DFT results

| crystal | system | functional | remark | Al 2p3/2 chemical shift referenced to the substrate's own Al 2p3/2 line [eV] |
|---|---|---|---|---|
| hydroxylated α-Al2O3(0001), with 15.3 bridging OH per nm² | surface Al atom (bonded to 6 O, and to Al of the adsorbate; 3.1 Å below the adsorbate-free surface's top heavy atom) beside the adsorbed product of the step O-H* + (O)2AlEt* → (O)3Al* + C2H6 (earlier: AlEt3 monomer binds at O-H and loses Et as C2H6, then the grafted group loses Et as C2H6 to another O-H), coverage 0.73 per nm² | HSE06 ΔSCF on r2SCAN+rVV10 geometries | its lab check passed, but had no case like this; the product may have lower forms | 0.10 |
| bare AlN(10-10) | surface Al atom (bonded to 3 N, and to Xe of the adsorbate; 0.1 Å below the adsorbate-free surface's top heavy atom) beside reacted XeF2 (split into Xe (on Al) and 2 × F (on Al)), coverage 1.08 per nm² | PBEsol ΔSCF on r2SCAN+rVV10 geometries | its lab check passed, but had no case like this; other products may be lower | 0.59 |